Calculated properties

Crystal	Space group	System	Functional	Remark	Result
gallium nitride (GaN)	-	Mg_{Ga}–Vac_{Ga} pair, μ_tot(q = +1) = 1 μB, μ_tot(q = 0) = 0 μB	HISS	such values missed their lab check	reorganization energy in charge state +1, from the optimized geometry of charge state 0 0.73 eV; Huang–Rhys factor in charge state +1, starting from the geometry of charge state 0 17; effective phonon energy ħΩ in charge state +1, along the +1/0 configuration coordinate 37 meV; reorganization energy in charge state 0, from the optimized geometry of charge state +1 0.76 eV; Huang–Rhys factor in charge state 0, starting from the geometry of charge state +1 17; effective phonon energy ħΩ in charge state 0, along the +1/0 configuration coordinate 39 meV
iridium monosilicide (IrSi)	Pnma, orthorhombic	solute Cu atoms, chemical-potential range limited by precipitation of the pure elements or by vacancies forming spontaneously, without other compounds as competing phases	r2SCAN	not checked against measurements	equilibrium activation energy for diffusion by the interstitial mechanism, relative to its most stable site (Ir-rich limit) 1.93 eV; equilibrium activation energy for diffusion by the interstitial mechanism, relative to its most stable site (Si-rich limit) 3.39 eV
Ni2Al3	P-3m1, trigonal	vacancy-assisted Ca migration, Al-substitutional, in a pair with V_Al, rich limits at Δμ_i = 0 or zero vacancy formation energy, whichever is reached first, without other compounds	RPBE on r2SCAN geometries	the same calculation in r2SCAN missed its lab check; diffusion in real samples may be far faster	Ni-rich activation energy for diffusion via equilibrium vacancies 2.29 eV; Al-rich activation energy for diffusion via equilibrium vacancies 3.28 eV
monoclinic HfO2	P21/c	S on O's site next to W on Hf's site, charge -1, spin 3/2, on the O site with 3 Hf at a mean 2.08 Å, about C1 symmetry, nucleus: Hf with 6 O at 2.09 to 2.21 Å and 1 S at 2.40 Å, 4.39 Å from the atom with the most spin	DD-PBE0 on HSE06 geometries	hardly checked against measurements for such a metal; the isotropic part lacks core polarization	isotropic component of the ¹⁷⁷Hf hyperfine tensor 8.88 MHz; axial part (A∥ − A_iso)/2 of the ¹⁷⁷Hf hyperfine tensor 0.55 MHz
α-Ga2O3	R-3c	Zn on Ga's site, charge +1, 2 unpaired electrons	r2SCAN	sensitive to a small gap between the defect's levels	Zn–O bond-stretching stiffness for each of the 3 O atoms closest to Zn 5.1 eV/Å²; Zn–O stretching force constant for the 4th to 6th nearest O atoms 1.8 eV/Å²
SnF4(001) surface	-	ligand transfer F* + Sn(acac)2 → acac* + SnF(acac), which hands acac to a top Sn atom (originally bonded to 6 F), 1.65 nm² surface cell	r2SCAN+rVV10	the saddle covers only a later part of the step	Bader charge of the reacting F atom at the transition state -0.77 e
C vacancy near the interface of Al2O3 on the (0001) face of 4H-SiC	-	4H-SiC(0001)/Al2O3, Si face, interface 1, 1.4 Å inside the SiC, site coordination 4 Si	HSE06	one site in one model; this method missed its lab check	thermodynamic transition level ε(0/-2) relative to the 4H-SiC valence band maximum 2.92 eV; E_CBM − ε(0/-2) in 4H-SiC 0.21 eV; E_t − E_v (0/-2), a-Al2O3 4.51 eV; CTL (0/-2) depth below the a-Al2O3 CBM 0.93 eV
MoSi2 (C11b) (211) twin boundary with W on Si sites	-	substituted for Si where the boundary is most open, one solute atom per 0.85 nm² of grain boundary	r2SCAN	not checked against measurements	energy change on moving the solute from a substitutional site in bulk MoSi2 to the segregation site -2.92 eV
gaseous InCpMe	-	name: (cyclopentadienyl)(methyl)indium	binary-encounter-Bethe (BEB) theory on G0W0 levels//ωB97X-D3(BJ)	not checked against measurements	total electron-impact ionization cross section Q_ion(50 eV) 20.0 Å²; total electron-impact ionization cross section Q_ion(70 eV) 20.8 Å²; total electron-impact ionization cross section Q_ion(100 eV) 20.0 Å²; total electron-impact ionization cross section Q_ion(200 eV) 15.8 Å²; total electron-impact ionization cross section Q_ion(500 eV) 9.33 Å²; total electron-impact ionization cross section Q_ion(1000 eV) 5.69 Å²
a-InGaZnO (In:Ga:Zn = 1:3:2)	-	O atom (bonded to 1 In and 2 Ga; 2.93 Å from the defect) at an O vacancy (charge 0; the missing O was bonded to 2 Ga and 1 Zn; nearest metals Ga at 1.5 Å, Ga at 1.5 Å, Zn at 2.0 Å, Ga at 2.9 Å and Zn at 3.5 Å)	HSE06 on r2SCAN geometries	such values missed their lab check; a learned potential made the glass	¹⁷O quadrupolar coupling constant C_Q 4.78 MHz
4H-silicon carbide	-	Mg_{Si}–Ti_{Si} pair, global-minimum configuration found for each charge state	HSE06	the spin is unsure; not checked against measurements	(-/0) charge transition level above the VBM 0.65 eV; pressure coefficient of the (0/-1) transition level relative to the valence band maximum 1 meV/GPa; pressure dependence of the (0/-1) level depth below E_C, d(E_C − E_T)/dP 2 meV/GPa
ScAl	Pm-3m, cubic	O_{i}–Vac_{Sc} pair	r2SCAN	-	Ω_rel (supercell size: 216 sites) -6.8 Å3; shortest defect–Al distance 1.85 angstrom; d(O–vac) 2.55 angstrom; net atomic charge of the O defect atom from Bader analysis -1.77 e